Computed values

formula	system	functional	remark	result
Ta-site B in amorphous Ta2N	average over sites	DFT-r2SCAN	not checked against measurements; a learned potential made the glass; some hops don't start from their lowest state; some hops differ from the host atom's; only 2 sites gave a value; sites were chosen for an easy hop of the host's atom	E_bind to an adjacent Ta vacancy (> 0 for attraction) -0.01 eV; relative activation energy for vacancy hopping vs Ta (barrier difference less binding) -0.54 eV
Ta-site Rh in amorphous Ta50Si20N30	average over sites	PBEsol on r2SCAN geometries	not checked against measurements; a learned potential made the glass; sites were chosen for an easy hop of the host's atom	E_bind to an adjacent Ta vacancy (> 0 for attraction) 0.03 eV; vacancy-mediated migration barrier into an adjacent Ta vacancy 1.00 eV; relative activation energy for vacancy hopping vs Ta (barrier difference less binding) -0.76 eV